Calculated properties

HSEsol+SOC predicts that a 2D form of ZrTe<sub>2</sub> (zirconium ditelluride) [R-3m] (4L) has a calculated band gap of 0.0 eV.

DFT-PBEsol predicts that Ca<sub>2</sub>LaCu(110) [P4mm] (10.2 Å thick film) has a density of states within about 0.2 eV of the Fermi level of 1.214 states/eV per atom.

N12 predicts that Ta<sub>4</sub>IrCo [P4/mcc] has a density of states within about 0.4 eV of the Fermi level of 0.893 states/eV per atom.

hybrid DFT (HSE06) gives the (100) surface plane of CuO (copper(II) oxide) [I4/m] (6.8 Å thick film) a work function of 4.8 eV. Experimentally, CuO (C2/c) has a work function of 5.34 eV (photoemission).

SevenNet-0 (machine-learned potential) predicts that LaCoN<sub>3</sub> [P-1] has an energy of formation of -0.5 eV per atom.

optB86b-vdW gives In<sub>2</sub>AlTe<sub>4</sub> [I-42m] a density of states within about 0.4 eV of the Fermi level of 0.329 states/eV per atom.

DFT (r2SCAN) gives the (10-10) surface plane of SrTe (strontium telluride) [P6<sub>3</sub>/mmc] (15.9 Å thick film) an ionization potential of 5.4 eV.

DFT-PBEsol predicts that CoPtSi(110) [F-43m] (3.9 Å thick film) has a density of states within about 0.2 eV of the Fermi level of 1.073 states/eV per atom, a spin polarisation near the Fermi level of -56.28 % and a largest spin moment on one atom of 1.214 μB.

hybrid DFT (HSE06) gives a neutral Nb vacancy in YNb<sub>2</sub>Pd<sub>9</sub> [P4/mmm] (24-atom supercell, referenced to the pure elements) (remark: doubtful: it includes the strain energy of another functional's geometry) a defect formation energy of 0.6 eV.

HISS gives MgZrN<sub>2</sub>(001) [Pnma] (11.1 Å thick film) an electron affinity of 1.5 eV.

rSCAN predicts that Cs<sub>2</sub>TlSb(010) [P2<sub>1</sub>/m] (4.7 Å thick film) has an ionization potential of 3.0 eV.

EAM (force field) gives the (110) surface of CoNiCu [P4mm] (5.2 Å film) a surface energy of 1.8 J/m².

MS0 gives the (0001) surface of Mg3Y2Au4 [P-3m1] (9.5 Å film) a calculated band gap of 0.0 eV.

DFT (r2SCAN) gives Si substituting for As (site 2 of 2) in In4PAs2Sb [I-4] (1 in 8) a lattice constant a of 6.145 Å, a lattice constant c of 12.39 Å, a mean distance from the doped site to its 4 nearest neighbours of 2.591 Å and a change in volume per atom of -0.248 %.

DFT (r2SCAN) gives Cd incorporated on the In sublattice in LaAgInGa [F-43m] (25% Cd substitution) a calculated gap between filled and empty levels of 0.000 eV.

DFT (r2SCAN) gives Ba<sub>2</sub>Ga<sub>2</sub>Al<sub>2</sub>Se<sub>7</sub>S [Cm] a volume of 29 Å³ per atom.

r2SCAN+D3(BJ) predicts that a 2D form of Ga<sub>6</sub>Te<sub>2</sub>Se<sub>3</sub>S [Cm] (2L) (remark: doubtful) has an ionization potential of 5.7 eV.

HSE03 predicts that neutral C at an interstitial site in ScCoNiGe<sub>2</sub> [I-4m2] (25 atoms per supercell) has a density of states within about 0.4 eV of the Fermi level of 0.274 states/eV per atom, a spin polarisation near the Fermi level of 0.94 %, a net spin moment of the cell of 7.972 μB and a largest spin moment on one atom of 1.605 μB.

MACE-MPA-0 (machine-learned potential) gives Mg substituting for Pt (site 3 of 3) in PtS [P42/m] (1 in 16) a substitution energy of -1.6 eV.

hybrid DFT (HSE06) gives the (100) surface plane of Mg<sub>2</sub>C<sub>3</sub> (magnesium sesquicarbide) [C2/m] (4.7 Å thick film) a mean distance to the nearest neighbour of 1.675 Å, a distance between the film's outermost nuclei of 4.395 Å and a shortest distance between two atoms of 1.322 Å.

SevenNet-l3i5 (machine-learned potential) predicts that a neutral Pt vacancy (site 4 of 4) in CoPt9Cu2 [P4/mmm] (48-atom cell, from the pure elements) has a defect formation energy of 1.2 eV.

HSE06+D3(BJ) predicts that a 2D form of Eu<sub>3</sub>Bi<sub>2</sub>S<sub>4</sub>F<sub>4</sub> [I4/mmm] (2L) has a net moment of 1.6 μB per atom.

DFT (r2SCAN) gives La2PdNiCu [P21/m] a shortest distance between two atoms of 2.524 Å.

hybrid DFT (HSE06) predicts that full-Heusler MnFe<sub>2</sub>Ge(110) (7.9 Å thick film) (remark: doubtful: it includes the strain energy of another functional's geometry) has a surface energy of 0.8 J/m².